Computed values

We ran HSEsol on tetragonal Cr5 V4 in I4/mmm, no. 139 and found that its theoretical E_gap is 0.00 eV.
When tetragonal Mg2 Si1 (1 0 0) in P4/nmm, no. 129 (film 8.3 angstroms in thickness) is calculated with sX-LDA, the theoretical E_gap is 0.00 eV. As measured, bulk Mg2 Si1 (antifluorite, Fm-3m) has a band gap of 0.77 eV (0 K, indirect).
We ran PBEsol on orthorhombic Ba1 Ca1 Si1 (0 1 0) in Pnma, no. 62 (film 12.5 angstroms in thickness) and found that its theoretical E_gap is 0.23 eV.
When monoclinic Pt4 S6 Se1 Te1 in Cm, no. 8 is calculated with HSE03, the theoretical E_gap is 0.42 eV.
When monoclinic Cd5 S1 Se1 Te3 in Cm, no. 8 is calculated with HSE06, the theoretical E_gap is 1.18 eV.
We ran HSEsol on tetragonal ordered Zr0.5Ti1.5Ge (1 0 0) in I4mm, no. 107 (film 5.6 angstroms in thickness) and found that its theoretical E_gap is 0.00 eV.
We ran r2SCAN+D3(BJ) on a two-dimensional (2D) nanosheet of monoclinic At2 Br1 in C2, no. 5 (layer count 3) and found that its theoretical E_gap is 1.06 eV.
When orthorhombic Ag6 Au5 Ga1 (0 0 1) in Immm, no. 71 (film 17.9 angstroms in thickness) is calculated with HSE06, the theoretical E_gap is 0.00 eV.